First-principles data

| Formula | Symmetry | System | experiment | Theory | Result |
|---|---|---|---|---|---|
| BeBrF | Pnma | - | - | r2SCAN+rVV10 | volume 18.6 Å³ per atom |
| La2BNI2 | Cm, monoclinic | - | - | r2SCAN+rVV10 | density 5.33 g/cm³; cohesive energy 5.13 eV/atom; states at Fermi level 0.34 per eV per atom |
| Cs2HfTe3 | C2/c, monoclinic | - | - | r2SCAN+rVV10 | bulk modulus 18 GPa |
| Li2CoFe3O6 | C2, monoclinic | - | - | r2SCAN+U | density 5.04 g/cm³; energy above competing phases 43 meV/atom |
| KMnF2 | Pmmm, orthorhombic | - | - | r2SCAN+U | formation energy -2.35 eV per atom |
| ZrCu2Cd | Fm-3m, cubic | (110) surface | - | r²SCAN | surface energy 1.68 J/m² |
| Ba2VO(PO4)2·H2O | Cm | - | - | r2SCAN+U | density 4.17 g/cm³; energy above competing phases 7 meV/atom |
| In2Ga3P3S3 | Pmm2, orthorhombic | - | - | r²SCAN | formation energy -0.60 eV per atom |
| FeF2 | Pbca | - | FeF2 (P42/mnm): ordered moment 4 μB (for Fe, 23 K); FeF2 (amorphous): saturation moment per atom 1.3 μB (film, approximate; saturated at high field, below 21 K, magnetization) | PBE | largest atomic moment 3.33 μB; magnetisation 0.00 T; lead of parallel spins over the best other order -35 meV per magnetic atom |
| NbMoF8 | Cmmm, orthorhombic | - | - | r²SCAN | magnetic moment 0.00 μB per atom |
| cubic Laves phase EuIr2 | - | - | band gap 0 eV (a metal, no gap) | r²SCAN | calculated band gap 0.00 eV |
| B2O3 | P-62m | - | - | PBE | magnetic moment 0.00 μB per atom |